Simulation summary

| Formula | Symmetry | System | Functional | Remark | Formation energy [eV/atom] |
|---|---|---|---|---|---|
| orthorhombic Cr2O5 | Pmmn | atomically thin sheet, 1 layer | rev-vdW-DF2 | doubtful | -1.83 |